First-principles data

HSE06 (partly with r2SCAN force constants) + T-matrix and Boltzmann transport run on IGZO (R3m, #160), gold replacing zinc, ordered approximant, 1e20 defects/cc, each with charge +1, excl. free-carrier scattering, directional avg. (remark: the same calculation in r2SCAN missed its lab check on dopants that give free carriers; the defect's scattering is probably a little low; the real, disordered material conducts heat much less well) finished: lattice thermal conductivity at 200 K = 26.0 W/(m K), lattice thermal conductivity at 400 K = 12.9 W/(m K), lattice thermal conductivity at 600 K = 8.79 W/(m K)